Simulation summary

Task: estimate the r²SCAN+D3(BJ) result for Cs6OSe2 (P-3m1).
Answer: energy of formation -1.28 eV/atom

Q: What does revTPSS give for GaTaO<sub>4</sub> (Cmmm)?
A: The energy of formation is -2.38 eV/atom.

Task: estimate the r2SCAN meta-GGA result for Sc<sub>2</sub>GaN<sub>3</sub> (Cmcm).
Answer: energy of formation -1.47 eV/atom

Q: What does PET-OMAD-S (machine-learned potential) give for RhPTe (P2<sub>1</sub>3)?
A: The energy of formation is -0.56 eV/atom.

Task: estimate the PET-OMAD-S (machine-learned potential) result for MgHg2ZnSe4 (R3m).
Answer: energy of formation -0.55 eV/atom

Q: What does MS-B86bl give for Zn<sub>3</sub>Se<sub>2</sub>Te (P3m1)?
A: The energy of formation is -0.54 eV/atom.

Q: What does PET-MAD-S 1.6 (machine-learned potential) give for ScPdCuSn (F-43m)?
A: The energy of formation is -0.65 eV/atom.

Task: estimate the TM result for Ta<sub>5</sub>NbCN<sub>2</sub> (P3m1) (remark: doubtful: it includes the strain energy of another functional's geometry).
Answer: energy of formation -0.83 eV/atom

Task: estimate the DFT (PBEsol) result for ZrTiHf<sub>2</sub>O<sub>8</sub> (C222).
Answer: energy of formation -3.40 eV/atom

Task: estimate the r2SCAN meta-GGA result for CdZn<sub>4</sub>SSe<sub>4</sub> (R3m).
Answer: energy of formation -0.83 eV/atom

Q: What does SevenNet-l3i5 (machine-learned potential) give for monoclinic Ga₂SeSTe (Cc, #9)?
A: The energy of formation is -0.55 eV/atom.

Q: What does DFT (PBEsol) give for Na<sub>2</sub>In<sub>2</sub>SeTe<sub>3</sub> (C2)?
A: The energy of formation is -0.59 eV/atom.

Q: What does DFT (PBEsol) give for SiGe2 (P-3m1)?
A: The energy of formation is 0.01 eV/atom.

Task: estimate the r2SCAN meta-GGA result for TiZn<sub>2</sub>Sb (P4/mmm).
Answer: energy of formation -0.10 eV/atom

Task: estimate the DFT (PBEsol) result for Pt<sub>2</sub>CuZn (I4/mmm).
Answer: energy of formation -0.37 eV/atom

Task: estimate the BEEF-vdW result for GaAl<sub>2</sub>B<sub>2</sub>Sb<sub>5</sub> (Imm2) (remark: doubtful: it includes the strain energy of another functional's geometry).
Answer: energy of formation 0.21 eV/atom